Simulation summary

Q: What does r2SCAN, against HSE06's band edges give for Ta on Mo's site in K2SrTh2Mo6O24 (P-1)?
A: The donor ionization energy is 2.45 eV, the acceptor transition level relative to the valence band maximum is 1.57 eV and the deepest defect transition level, from the nearer of the VBM and CBM is 1.57 eV.

Q: What does a hydrogen-like model (on r2SCAN's band mass) give for the point defect Znᵢ in Zn₂GaO₂N (Cmc2₁) (remark: a hydrogen-like estimate)?
A: The donor ionization energy is 0.03 eV and the deepest defect transition level, from the nearer of the VBM and CBM is 0.11 eV.